Simulation summary

r2SCAN meta-GGA gives the V_C–N complex in cubic TaC (Fm-3m) (N adjacent to 6 Ta) a ħω_min of the three N normal modes (frozen host) of 54 meV, a second-lowest of the three local vibrational mode energies of N (host atoms fixed) of 54 meV and a highest of the three localised-mode energies of nitrogen (frozen host) of 54 meV.

RPBE predicts that the N$_{\mathrm{i}}$ defect in cubic Co (Fm-3m) (FM, lowest-energy site, N coordinated by 6 Co) has a ħω_min of the three N normal modes (frozen host) of 64 meV, a second-lowest of the three local vibrational mode energies of N (host atoms fixed) of 64 meV and a highest of the three localised-mode energies of nitrogen (frozen host) of 64 meV.

r2SCAN meta-GGA predicts that the N$_{\mathrm{i}}$ defect in cubic Ir (Fm-3m) (N at its preferred site, with 4 Ir in its coordination shell) has a ħω_min of the three N normal modes (frozen host) of 90 meV, a second-lowest of the three local vibrational mode energies of N (host atoms fixed) of 90 meV and a highest of the three localised-mode energies of nitrogen (frozen host) of 90 meV.

r2SCAN meta-GGA predicts that N migration by the interstitial mechanism in Al (Fm-3m) (at the highest saddle for diffusion in three dimensions, N next to 4 Al) has a lower local-mode energy ħω_⊥ of nitrogen transverse to the path (frozen host) of 57 meV and a ħω of N (stiffer of two modes perpendicular to the path, fixed host) of 83 meV.

r2SCAN meta-GGA predicts that N trapped at a vacancy in W (Im-3m) (N next to 5 W) has a ħω_min of the three N normal modes (frozen host) of 64 meV, a second-lowest of the three local vibrational mode energies of N (host atoms fixed) of 64 meV and a highest of the three localised-mode energies of nitrogen (frozen host) of 71 meV.

r2SCAN meta-GGA gives the V_Al–N complex in cubic NiAl (Pm-3m) (N coordinated by 2 Ni and 3 Al, one Ni atom displaced from its own site onto the Al sublattice) a ħω_min of the three N normal modes (frozen host) of 60 meV, a second-lowest of the three local vibrational mode energies of N (host atoms fixed) of 66 meV and a highest of the three localised-mode energies of nitrogen (frozen host) of 73 meV.

r2SCAN meta-GGA gives interstitial N in RhAl (Pm-3m) (another low site, N next to 2 Al and 4 Rh, 1.49 Å from the nearest ideal Al site) a ħω_min of the three N normal modes (frozen host) of 32 meV, a second-lowest of the three local vibrational mode energies of N (host atoms fixed) of 53 meV and a highest of the three localised-mode energies of nitrogen (frozen host) of 112 meV.

r2SCAN meta-GGA predicts that N trapped at a vacancy in Mo (Im-3m) (N next to 5 Mo) has a ħω_min of the three N normal modes (frozen host) of 62 meV, a second-lowest of the three local vibrational mode energies of N (host atoms fixed) of 62 meV and a highest of the three localised-mode energies of nitrogen (frozen host) of 68 meV.

r2SCAN meta-GGA predicts that interstitial nitrogen diffusion in orthorhombic TiSi (Pnma) (rate-limiting transition state for 3D diffusion, N with 1 Si and 3 Ti neighbors) has a lower local-mode energy ħω_⊥ of nitrogen transverse to the path (frozen host) of 35 meV and a ħω of N (stiffer of two modes perpendicular to the path, fixed host) of 100 meV.